Rh thermal ALD on Rh(211) with CpRh(cod) as precursor and O3 as co-reactant, doses: 10 Pa for 2 s then 100 Pa for 10 s, with 5 s purges, cod: 1,5-cyclooctadiene by a mean-field microkinetic model on RPBE//rev-vdW-DF2 (worse than guessing on published processes) (remark: this model missed its lab check; depends on steps whose barriers are unknown; every site acts as a step edge in the model; the precursor already loosens a ligand as it lands; the model has no sink for the precursor's carbon, so any that stays limits growth; crowding rests on a rough rule; saturation is unsure, as dense layers rebuild the surface; etching; that may be false, as this functional puts deposition too far uphill; the outcome rests on a by-product's vapour pressure, which is very unsure; etching may be this functional's error) -> net Rh atom uptake per ALD cycle at 400 °C -3.0 atoms/nm²